According to PBE+U, Ba4O15SrV5 (space group P1) has a formation energy of -2.9 eV per atom. At the PBEsol level, ZrTi6PtSi8 (space group Pm) shows a formation energy of -0.8 eV per atom. According to PBE, BaCaO6Zr2 (space group Imm2) (ε_[100] = -1.5%, uniaxial) has a computed smallest direct gap of 3.736 eV. According to PBEsol, CdPdSn4Y2 (space group P4/mmm) has a formation energy of -0.6 eV per atom. When unstrained O2Ti (phase not stated) is measured, the static permittivity is 100 (same at 1 MHz). According to PBEsol, O2Ti-II (ε_[001] = +1.6%, uniaxial) has a static dielectric constant of 77. According to GFN1-xTB (tight binding), AlGa2In3P6 (space group Cm) (ε_[100] = -1%, uniaxial) has a volume of 24 Å³ per atom. According to PBEsol, LiO6TiV2 (space group Cm) ((100) biaxial strain, ε = -1.6%) has a longest distance from Ti to its first shell of neighbours of 2.082 Å and a strain normal to the (100) plane of 1.318 %. At the MACE-MPA-0 (machine-learned potential) level, NbO4Ti (space group Cmmm) shows a volume of 12 Å³ per atom. According to PBE, Al2CaHfO6 (space group Imm2) has an electron effective mass of 1.16 electron masses. At the rigid-ion Morse (force field) level, GdScO3 (space group Pnma) (+1.6% uniaxial strain along [010], other dimensions held) shows an energy relative to the unstrained cell of 2.366 meV/atom and a uniaxial stress, positive in tension of 3.611 GPa. According to PBE, NiTiO3 (space group R3c) (+2% biaxial strain in the (0001) plane, other dimensions held) has a computed smallest direct gap of 1.255 eV. Experimentally, Mo (Im-3m) has a bulk modulus of 272.5 GPa (298 K, isothermal). According to LDA, Mo (space group Im-3m) has a bulk modulus of 295 GPa. At the PBE level, BiCl6Cs2Tl (space group Fm-3m) shows a computed smallest direct gap of 2.222 eV. According to GFN1-xTB (tight binding), ordered Ge0.75Si0.25 (space group P-3m1) ((11-20) biaxial strain, ε = +2%) has a volume of 24 Å³ per atom. At the PET-MAD-S 1.6 (machine-learned potential) level, ordered Cd0.5Zn0.5S (space group P3m1) ((0001) biaxial strain, ε = +4.5%) shows a volume of 24 Å³ per atom. According to LAK, Hf2N3Ru (space group P-3m1) has a computed band gap of 0.0 eV.